compound & space group & functional & cell volume per atom [Å³/atom] \\
\hline
Mo6PtRh & Pm-3, No. 200 & PET-OMAD-S (machine-learned potential) & 15.1 \\